- orthorhombic PbZrO₃, Mo-for-Zr substitution (Mo_Zr): DFT-HSE06 d_min(Mo–O), q = -1 2.10 Å, Mo dopant offset from the lattice site at q = -1 0.07 Å, d_min(Mo–O), q = -3 2.07 Å, Mo dopant offset from the lattice site at q = -3 0.08 Å